Mg3CdO4 (C2/m) by PBEsol => hole mass (harmonic mean over directions) 1.194 m_e, shear modulus (Hill average) 90.42 GPa, Young's modulus (Hill average) 226.1 GPa, Poisson's ratio (Hill average) 0.250, longitudinal speed of sound in a polycrystal 7.360 km/s
Zn2AlPN4 (I-4) by optB86b-vdW+U => hole mass (harmonic mean over directions) 1.218 m_e
B7NP6 (R3) by TASK => hole mass (harmonic mean over directions) 0.322 m_e
BrClILa (R3m) by LDA => hole mass (harmonic mean over directions) 0.645 m_e
AgBr2Cl4Na2Tl (P1) by r2SCAN => hole mass (harmonic mean over directions) 1.445 m_e, highest zone-centre vibration of the computed cell 213.6 cm⁻¹, energy of mixing from Na2AgTlCl6 and Na2AgTlBr6 in the R3 structure 2.688 meV/atom
LiPRuTi (F-43m) by PBEsol => hole mass (harmonic mean over directions) 0.797 m_e, shear modulus (Hill average) 81.92 GPa, Young's modulus (Hill average) 213.2 GPa, elastic constant C11 242.6 GPa, elastic constant C12 147.3 GPa
PbS2Se2Si (C2) by WC => hole mass (harmonic mean over directions) 0.545 m_e
H2INa (Pmmn) by r2SCAN (remark: doubtful) => hole mass (harmonic mean over directions) 1.322 m_e
As4Br4SSe3 (Cm) by SCAN => hole mass (harmonic mean over directions) 1.529 m_e
ClCsO6Ti (P312) by PBEsol (remark: doubtful) => hole mass (harmonic mean over directions) 2.938 m_e
MgO2Sr (P3_121) by r2SCAN => hole mass (harmonic mean over directions) 3.309 m_e
ordered AuBr0.5I0.5 (P4_2cm) by rVV10 => hole mass (harmonic mean over directions) 0.586 m_e, shear modulus (Hill average) 7.07 GPa, Young's modulus (Hill average) 19.08 GPa, elastic constant C11 28.61 GPa, elastic constant C12 16.09 GPa
MgPbSe2 (Pmn2_1) by PBEsol (remark: doubtful) => hole mass (harmonic mean over directions) 0.961 m_e
CdMg3S2Te2 (Cmm2) by PBEsol => hole mass (harmonic mean over directions) 0.478 m_e, shear modulus (Hill average) 14.29 GPa, Young's modulus (Hill average) 38.83 GPa, highest zone-centre vibration of the computed cell 312.3 cm⁻¹, energy of mixing from Mg3CdTe4 and Mg3CdS4 in the P-43m structure 42.32 meV/atom, Poisson's ratio (Hill average) 0.359
Cd2Se7Zn5 (R3m) by r2SCAN+D3(BJ)-ATM => hole mass (harmonic mean over directions) 0.399 m_e
ordered Ba0.25Ca0.75Se (Cmmm) by r2SCAN => hole mass (harmonic mean over directions) 0.491 m_e
Na2ZnSnSe3S (Cm) by AM05+U (remark: doubtful) => hole mass (harmonic mean over directions) 1.065 m_e
Al2O7Si2 (C2/m) by PBEsol => hole mass (harmonic mean over directions) 1.992 m_e, shear modulus (Hill average) 79.60 GPa, Young's modulus (Hill average) 210.9 GPa, highest zone-centre vibration of the computed cell 1222 cm⁻¹, Poisson's ratio (Hill average) 0.325, longitudinal speed of sound in a polycrystal 9.465 km/s
PbS3SeZn2 (Cm) by r2SCAN => hole mass (harmonic mean over directions) 0.288 m_e
CdHfO4Zn (Amm2) by PBEsol (remark: doubtful) => hole mass (harmonic mean over directions) 1.685 m_e
AgInMg2Se4 (Cm) by r2SCAN (remark: doubtful) => hole mass (harmonic mean over directions) 0.731 m_e
Bi2O6PbSn (R3) by LDA => hole mass (harmonic mean over directions) 1.377 m_e
CaCdS3Zn (Cm) by r2SCAN => hole mass (harmonic mean over directions) 0.712 m_e
InAsS3 (Cmc21) by TASK => hole mass (harmonic mean over directions) 0.703 m_e